When the point defect Ni$_\text{N}$ in tetragonal ditungsten nitride (No. 141) is calculated with PBEsol on r2SCAN geometries (remark: not checked against measurements; the host's order may not be its lowest), the dissolution energy of Ni with bulk Ni and N$_{2}$ as reference states is 3.99 eV.

We ran r2SCAN+rVV10 on the band of the O-H stretch of hydrogen-bonded OH bonded to Si (one mode per cell) at the reacting site before the step Zr-O-H* + Hf(NMe2)4 → Zr-O-Hf(NMe2)3* + HNMe2 (earlier: ZrCl4 binds at O-H and loses Cl as HCl, then H2O replaces the grafted group's Cl with OH, releasing HCl (three times)) on (101)-oriented alpha-cristobalite SiO$_{2}$ with 4.9 Q3 Si-OH surface sites per nm² (computational cell 1.6 nm² in area) (remark: such values missed their lab check in r2SCAN+rVV10; rough for a hydrogen-bonded group) and found that its 0→1 transition wavenumber (Morse oscillator estimate) is 3103 cm-1.

When Be on Al's site next to Ca on Al's site in wurtzite AlN (P63mc) (charge -1, spin 1/2, about C1 symmetry, nucleus: N with 1 Be at 1.79 Å, 2 Al at 1.90 to 1.92 Å and 1 Ca at 2.21 Å, with the most spin) is calculated with DD-PBE0 on HSE06 geometries, the ¹⁴N Fermi contact hyperfine constant is 27.4 MHz, the dipolar hyperfine coupling T of ¹⁴N (A∥ = A$_{iso}$ + 2T) is 35.6 MHz, the ¹⁴N nuclear quadrupole coupling constant is 4.99 MHz and the Voronoi spin population of the atom is 0.749 electrons.

When Cu on La's site in hexagonal La2O3 (P-3m1) (charge -2) is calculated with DFT-r2SCAN, the Bader charge on a single La atom at 5.8 Å from the defect centre is 2.08 e and the Bader charge on a single La atom at 5.9 Å from the defect centre is 2.08 e.